DFT results

We ran r²SCAN on ScPb2NbO6 (Pmm2, orthorhombic) (uniaxial [010] strain of +0.5%) and found that its energy relative to the unstrained structure is 0.160 meV atom⁻¹ and its longitudinal stress in uniaxial tension (+) or compression (−) is 0.850 GPa.

We ran mBJ on Sc2GaAlO6 (P-6m2, hexagonal) and found that its calculated direct band gap is 5.437 eV.

When cubic tungstia is calculated with PBEsol (remark: doubtful: it includes the strain energy of another functional's geometry), the total energy with respect to the P1 structure is -10.22 meV atom⁻¹.

We ran PBEsol on CoNi2Cu2 (I4/mmm) and found that its mean atomic volume is 10.7 Å³ per atom.

When ZnSnPBi (Pmm2, orthorhombic) is calculated with r²SCAN, the mass density is 6.252 g/cm3, the mean nearest-neighbor separation is 2.535 Å, the unit cell dimension a is 4.267 Å, the lattice constant b is 4.288 Å, the c-axis lattice parameter is 6.156 Å and the average Bi-site bond length (4 nearest neighbors) is 2.777 Å.

We ran PBEsol on HfZr2V2N5 (R-3m) (+3% biaxial strain in the (11-20) plane) and found that its c-axis lattice parameter is 38.23 Å, its mass density is 8.194 g/cm3, its mean nearest-neighbor separation is 2.166 Å, its minimum first-shell coordination distance d_min of V is 2.092 Å, its maximum distance from V to its first-shell neighbors is 2.254 Å and its strain perpendicular to the (11-20) plane is -2.067 %.

We ran mBJ on beta-trisilicon tetranitride and found that its directional harmonic mean hole mass ⟨1/mh*⟩⁻¹ is 1.232 m_e.

When CrPbO4 (Cmmm) (-1% biaxial strain in the (001) plane) is calculated with SevenNet-l3i5 (machine-learned potential), the energy relative to the unstrained structure is 1.300 meV atom⁻¹ and the mean in-plane normal stress in the tension-positive convention is -1.793 GPa.

We ran r2SCAN+rVV10 on Sr2SnGeF8 (P4mm, tetragonal) and found that its mean atomic volume is 14.7 Å³ per atom.

When Ti3S2Se2Te2 (C2/m, monoclinic) (cell parameters taken from Hf3S2Se2Te2) is calculated with rev-vdW-DF2 (remark: doubtful), the mean density of states in a window of roughly ±0.2 eV centred on EF is 0.321 states/eV per atom.

When SnSiGe2 (P-4m2, tetragonal) is calculated with PBEsol (remark: without LO-TO splitting), the ω_max(Γ) is 353 cm-1.

We ran r²SCAN on perovskite cadmium metastannate and found that its mean atomic volume is 12.2 Å³ per atom.